Crystal  Symmetry  Case  Functional  Remark  Effective mass of electrons [m0]
B3 AlP  -  +2.25% shear strain between [110] and [001]  DFT-PBEsol  doubtful  0.32
ordered In0.75Al0.25P0.875As0.125  P3m1  on the lattice of Ga6Al2P7As  r2SCAN+rVV10  -  0.36
SrGa2TiO6  P4/mmm  -  DFT-r2SCAN  -  1.08
pyrochlore AgTaO3  -  -1.2% biaxial strain in the (110) plane  DFT-PBE  -  0.42
Li3VO4  Pmn21  -  DFT-PBEsol  doubtful  6.95
ordered GeS0.5Se0.5  -  isolated sheet  revTPSS  doubtful  0.30
ordered PbHf0.5Zr0.5O3  P4/mmm  -  r2SCAN+rVV10  doubtful  0.28
MgHfTiO5  Amm2  -2.4% uniaxial strain along [001]  DFT-PBEsol  doubtful  3.04
Ba3SnTi2O9  P4/mmm  -  optB88-vdW  -  0.67
GaInAlN3  Imm2  -  DFT-PBEsol  doubtful  0.30
CdZnTe2  P3m1  -1% biaxial strain in the (0001) plane  DFT-PBE  -  0.07
KSn4P3O12  R3c  +2.4% biaxial strain in the (0001) plane  revTPSS  doubtful: the cells may differ in a second way, such as a distortion that only some of them made, so their differences needn't come from the stated change  1.39